Computed values

- O adatom on Mo(110) precovered with 1.7 (CH3)3CN per nm², 1.75 nm² cell: optB88-vdW//rev-vdW-DF2 (remark: the same calculation in rev-vdW-DF2 missed its lab check on clean surfaces; the clean surface's cell may differ in width) adsorption energy relative to that on the clean surface (positive = destabilized) -0.07 eV
- an isolated pair of neutral Ne and Rb atoms, lowest electronic state found, positive if the Rb end is positive: scalar-relativistic r2SCAN dipole moment μ at an interatomic distance of 0.5 Å 3.27 D, dipole moment μ at an interatomic distance of 0.6 Å 2.57 D, dipole moment μ at an interatomic distance of 0.7 Å 0.74 D, dipole moment μ at an interatomic distance of 0.8 Å 1.38 D, dipole moment μ at an interatomic distance of 0.9 Å 1.20 D, dipole moment μ at an interatomic distance of 1 Å 0.76 D
- Si(111), with one CH3 on each top Si atom, recoil ejection of H from the surface, kick along the outward normal to the H atom, which has 1 H-C bond to the surface and is outermost, 1.15 nm² cell at 0 K, one trajectory after a recoil of 5.272 eV: r2SCAN molecular dynamics site-projected magnetic moment of the H (atomic spheres) at 1.75 fs 0.00 Bohr magnetons, site-projected magnetic moment of the H (atomic spheres) at 3.84 fs 0.00 Bohr magnetons, site-projected magnetic moment of the H (atomic spheres) at 6.77 fs 0.24 Bohr magnetons, site-projected magnetic moment of the H (atomic spheres) at 13.08 fs 0.34 Bohr magnetons, site-projected magnetic moment of the H (atomic spheres) at 27.53 fs 0.38 Bohr magnetons
- reaction Ir(EtCp)(chd)* → Ir(EtCp)* + chd* on Ir(211), chd: 1,3-cyclohexadiene: r2SCAN+rVV10//rev-vdW-DF2 (remark: this method puts whole depositions too far uphill) reaction energy at infinite separation of the adsorbed species -1.68 eV
- second transition state in the aqueous cleavage of the Si-Si bond of SiH(SiH3)2-SiH3 (a cluster model of silicon) by H2F3⁻, 3 further explicit waters, etchant at 1 mol/L, associative path; at this point: Si-Si breaks and 2 H transfers: B3LYP-D4/C-PCM Si–Si_LG distance (LG: leaving group) 3.553 Å, imaginary frequency magnitude 505 cm^-1
- a Si vacancy with added 2 H near the interface of SiO2 on 4H-SiC(11-20), 2.3 Å into the 4H-SiC from interface 1: r²SCAN (remark: one site in one model; not checked against measurements) total energy gain from adding 2 free H atoms, charge state -2 throughout 8.32 eV, binding energy (positive if bound) relative to 2 free H atoms (Fermi level at the CBM of 4H-SiC) 8.32 eV
- near-interface Si dangling bond backed by three O, SiO2 on Si(111), 4.8 Å into the amorphous SiO2 from interface 2: TASK (remark: one site in one model; the same calculation in HSE06 missed its lab check) effective correlation energy U_eff at charge state 0 2.33 eV
- the Σ21 (4-21)[11-2] symmetric tilt grain boundary in rock-salt TiC: LAK + Landauer transport (remark: the same calculation in r2SCAN missed its lab check on pure metals' clean boundaries) AR 11.8 fΩ m², average electron reflection coefficient 79.4 %, area-normalised Landauer conductance, G/A 0.06730 ×10¹⁵ S/m²
- gaseous CH3CHFCH3⁺, doublet, cation of: 2-fluoropropane: ωB97X-D3(BJ) shortest C–H bond distance 1.087 Å, longest C-H bond 1.104 Å, shortest C–C bond distance 1.474 Å, maximum C-C bond length 1.895 Å, length of the C–F bond 1.305 Å
- H2S/β-Si3N4(10-10) (clean surface), coverage 0.76 per nm², intact: RPA@PBEsol//r2SCAN+rVV10 (remark: not checked against measurements) binding energy to the surface (negative if bound) -1.00 eV
- glassy SiO2, one He atom, at one cell's bottleneck, in a ring of 7 Si and 7 O atoms, centred 2.29 Å from the nearest atom of the undisturbed glass, closest contact He to O 2.38 Å, at the transition state: r2SCAN+rVV10 (remark: a learned potential made the glass) highest harmonic normal-mode frequency of the gas species with the glass network fixed 370 cm^-1, 2nd highest harmonic frequency of the guest (host atoms fixed) 300 cm^-1
- a 3-atom Co cluster on Co(0001), lowest form found, unreacted with the surface: RPBE (remark: the same calculation in r2SCAN+rVV10 missed its lab check) E_b/n relative to isolated adatoms (positive = attractive) 0.24 eV, energy cost of splitting off one atom as an isolated adatom 0.55 eV, energy per atom above the bulk-metal reference 0.76 eV, E_b/n relative to isolated gas-phase atoms (positive = bound) 3.59 eV